Calculated properties

Calculations on Hf2SnSSe5 (space group P3m1) (+2.4% uniaxial strain along [11-20]) with rVV10 yield a cell volume per atom of 26.1 Å^3/atom.
Calculations on the copper mercury indium telluride CuHg$_2$InTe$_4$ (space group #8) ((010) in-plane biaxial strain of +3.6%) with vdW-DF yield a strain energy of 15.90 meV per atom and an average in-plane stress (σ$_{xx}$ + σ$_{yy}$)/2 (tensile > 0) of 1.857 GPa.
Calculations on intermetallic Hf$_5$Au (space group #65) with DFT (r2SCAN) yield a cell volume per atom of 21.1 Å^3/atom.
Calculations on BaNiAs2 (space group Cmcm) with DFT-PBEsol yield a density of states within about 0.2 eV of the Fermi energy of 0.386 states/eV per atom.